According to PBEsol, CaTiIr2 in #123 has a C33 of 230.3 GPa, a C44 of 64.36 GPa, an intraband plasma frequency ωp (isotropic average) of 5.403 eV, an intraband plasma energy for polarisation parallel to the basal plane of 5.176 eV, a bare c-axis plasma frequency ωp,c of 5.830 eV and a direction-averaged resistivity scaling figure of merit (ρ0λ) of 12.35 10⁻¹⁶ Ω m².